DFT results

Calculations on Si(Zn)⁰ in rhombohedral Cl₆SiZn in R-3 (32-site supercell) with HSE06@PBE yield a calculated largest spacing between adjacent energy levels near the Fermi level of 2.644 eV and a calculated energy separation between the highest filled and lowest empty states of 2.644 eV.